DFT results

trigonal Sc<sub>4</sub>In<sub>2</sub>O<sub>9</sub> (P-3c1), hole carriers / HSE06+SOC / highest power factor over relaxation time (300 K) 18 ×10¹⁰ W/(m K² s) / highest power factor over relaxation time (600 K) 28 ×10¹⁰ W/(m K² s) / highest power factor over relaxation time (900 K) 31 ×10¹⁰ W/(m K² s)
hexagonal YAu<sub>2</sub>Ga (P6<sub>3</sub>/mmc), Au-197 Mossbauer data / r2SCAN / quadrupole splitting (Au) -0.24 mm/s / field gradient Vzz (Au) -2.25 ×10²¹ V/m² / field gradient's asymmetry (Au) 0.00
alpha-quartz SiO2 (P3221), Al on Si's site next to Al on Si's site / r2SCAN (remark: the host may rearrange around Al_Si–Al_Si(+1)) / transition level above valence band (+1/0) -0.17 eV
monoclinic Y<sub>6</sub>Pt<sub>2</sub>AsSe<sub>3</sub> (C2/m) / r2SCAN / resistivity times mean free path along worst axis 125 ×10⁻¹⁶ Ω m²
SnSb2Te4 on Bi2Te2S / r2SCAN+rVV10 with HSE06 band edges (remark: unreliable, as it has next to no gap; this method failed a lab check: barrier for holes) / hole barrier from the lower sheet into the upper -0.522 eV
rhombohedral La<sub>3</sub>Rh<sub>8</sub>Au (R-3m), Au-197 Mossbauer data / r2SCAN / quadrupole splitting (Au) -3.79 mm/s / field gradient Vzz (Au) -35.7 ×10²¹ V/m² / field gradient's asymmetry (Au) 0.00
tetragonal Nb<sub>2</sub>CoAu (P4/mmm) / r2SCAN+SOC / magnetic anisotropy constant 0.67 MJ/m³ / magnetic anisotropy energy 0.26 meV per magnetic atom
MgUB2O7 (Pbcm), at 300 K / r2SCAN / frequency below which heat is carried in 100 nm grains (50%) 64 cm-1 / frequency below which heat is carried in 100 nm grains (90%) 214 cm-1
orthorhombic ZrFeZn<sub>2</sub> (Cmcm) / r2SCAN+SOC / orbital moments (spins along b, Zr) -0.015 μB / orbital moments (spins along b, Fe) 0.056 μB
hexagonal ordered W<sub>0.75</sub>Mo<sub>0.25</sub>Se<sub>2</sub> (P-6m2), electron carriers / r2SCAN+SOC (remark: The undoped crystal's own electrons and holes change the coefficient by 10 μV/K or more up to 10¹⁸ per cm³ at 900 K, and the second set's often at heavier doping and lower temperature too. Those values hang on the gap, and on giving electrons and holes the same relaxation time. r2SCAN usually makes a gap too narrow. HSE06 gives these bands a gap of 1.31 eV) / highest power factor over relaxation time (300 K) 16 ×10¹⁰ W/(m K² s) / highest power factor over relaxation time (600 K) 33 ×10¹⁰ W/(m K² s) / highest power factor over relaxation time (900 K) 51 ×10¹⁰ W/(m K² s)
orthorhombic ordered Mg<sub>0.25</sub>Cd<sub>0.75</sub>O (Pmmm), native Mg interstitial (Mg<sub>i</sub>), growth conditions giving the lowest defect formation energy / r2SCAN with HSE06 band edges (remark: further charges may be stable) / formation energy with Fermi level in mid gap 2.08 eV
trigonal RbEu<sub>2</sub>Cl<sub>6</sub> (P-31m), Eu-151 Mossbauer data / r2SCAN+rVV10 / isomer shift against EuF3 (Eu) -6.0 mm/s
BaIrZnIn2 (P4/mmm), 193Ir Mössbauer spectrum / r2SCAN / quadrupole splitting (Ir) -0.61 mm/s / field gradient Vzz (Ir) -3.93 ×10²¹ V/m² / field gradient's asymmetry (Ir) 0.00
rhombohedral CsGa<sub>7</sub> (R-3m), electron carriers / r2SCAN+SOC (remark: The undoped crystal's own electrons and holes change the coefficient by 10 μV/K or more up to 10²¹ per cm³ at 300 K, up to 10²¹ at 600 K and up to 10²¹ at 900 K, and the second set's often at heavier doping and lower temperature too. Those values hang on the overlap, and on giving electrons and holes the same relaxation time. r2SCAN can close a real gap. HSE06 gives these bands no gap) / highest power factor over relaxation time (900 K) 34 ×10¹⁰ W/(m K² s)
trigonal Ge<sub>3</sub>N<sub>4</sub> (P31c), Si substitutional on N (Si<sub>N</sub>), 6c site (0.0, 0.68, 0.04), in equilibrium with the host's decomposition products / r2SCAN with HSE06 band edges / formation energy with Fermi level at valence band top (charge +2) 4.45 eV
monoclinic V<sub>3</sub>WSe<sub>8</sub> (Cm) / r2SCAN+rVV10 / rms displacement along one axis at 298 K (V) 0.081 Å / rms displacement along one axis at 298 K (W) 0.076 Å / rms displacement along one axis at 298 K (Se) 0.084 Å